DFT results

With DFT (r2SCAN), we obtain for GB diffusion of Nb in the Σ5 (210)[001] symmetric tilt GB of fcc Ir (remark: this method missed its lab check) a migration energy of the Nb–vacancy pair on Ir sites along [001] of 1.91 eV, a Nb interstitial/interstitialcy migration energy, [001] direction of 1.97 eV and a Nb interstitial/interstitialcy migration energy, [1-20] direction of 2.34 eV.